Simulation summary

crystal & symmetry & case & functional & remark & specific surface energy [J/m²] \\
\hline
MnSn4 & #139 & (001)-oriented surface & r2SCAN+rVV10 & - & 0.8 \\
CoNbO4 & C2/m & (60-1) surface, no spin & r2SCAN+U & - & 1.3 \\
I2Pb2Se & #166 & (0001)-oriented surface & r2SCAN+rVV10 & - & 0.1 \\
CuNi3O6 & #65 & (120)-oriented surface & r2SCAN & perhaps lowered by a distortion & 1.5 \\
MgPSbSi & #24 & (013)-oriented surface & r2SCAN & may be polar & 0.6 \\
Fe5Mn & #38 & (104)-oriented surface & r2SCAN & - & 2.3 \\
FO7Ta3 & #65 & (100)-oriented surface & r2SCAN & - & 0.9 \\
In6LaY & #123 & (001)-oriented surface & r2SCAN & - & 0.8 \\
Hf3ZrO8 & I-42m & (102) surface & r2SCAN & - & 1.8 \\
orthorhombic ZnSb & Pbca & (010) surface & r2SCAN & - & 0.4 \\
N6Si2Sr5 & #15 & (11-1)-oriented surface & r2SCAN & - & 0.9 \\
LaTi2N2 & Immm & (105) surface & r2SCAN & - & 1.2 \\